Task: estimate the PBEsol ΔSCF on HSE06 geometries result for a Si atom (bonded to 1 H at 1.46 Å, 2 O at 1.62 to 1.76 Å and 1 Si at 2.31 Å; bonded to the added H; 0.2 Å into the Si from the interface) at interstitial H (charge +1; 0.5 Å into the amorphous SiO2 from the interface) in a stack of Si(001)–SiO$_2$ interface subjected to a biaxial compression of 1.5% (remark: atoms' shifts narrowly missed their lab check; one small model of the interface; includes a wider rearrangement of the stack; a final state kept from drawing electrons into an empty level; the frozen core made Si's shifts 12% too large in test molecules).
Answer: ΔE$_B$(Si 2p) relative to the same atom in the defect-free system 0.56 eV, initial-state part of the defect-induced Si 2p BE shift (same atom, with vs. without the defect) 0.66 eV and final-state component of the Si 2p CLS vs. the same atom in the defect-free cell -0.10 eV